Simulation summary

With LDA, we obtain for SnZn3Se4 (tin zinc selenide) in I4/mmm, no. 139 a density of states within about 0.2 eV of the Fermi level of 0.211 states/eV per atom.
Calculations on MgCdZn2Te4 (magnesium cadmium zinc telluride) in P3m1, no. 156 with HSE06 yield a theoretical band gap of 2.01 eV.
With LDA, we obtain for ordered Zn0.25Cd0.75S in P-43m, no. 215 a volume of 22.6 Å³/atom.
Calculations on CdCr2VO6 (cadmium chromium vanadium oxide) in R3, no. 146 with PBEsol yield a lowest optical phonon at the zone centre (negative if imaginary) of 106.2 cm⁻¹.